Simulation summary

compound & space group & system & method & remark & result \\
\hline
HfPo & P63/mmc & - & rev-vdW-DF2 & without LO-TO splitting & top optical phonon 135 cm-1 \\
CSi3 & P-4m2 & - & PBEsol & - & density of states within about 0.2 eV of the Fermi level 0.155 states/eV per atom; mean Fermi velocity 4.148 10⁵ m/s \\
CoNi$_4$ & I4/mmm & - & HSE06 & - & density of states within about 0.2 eV of the Fermi level 0.451 states/eV per atom; spin polarisation near the Fermi level -59.66 %; largest spin moment on one atom 2.141 μB \\
ZrTiSnS$_6$ & R$\bar{3}$ & R$\bar{3}$ ordering, 100% unlike pairs & PET-OMAD-S+D3(BJ) (machine-learned potential) & doubtful: it relaxed to a cell whose proportions differ from the given one's by over 8% & shear modulus (Hill average) 29.45 GPa; Young's modulus (Hill average) 73.33 GPa; highest zone-centre vibration of the computed cell 369.9 cm⁻¹; energy relative to the R3 order -0.410 meV/atom; Poisson's ratio (Hill average) 0.245 \\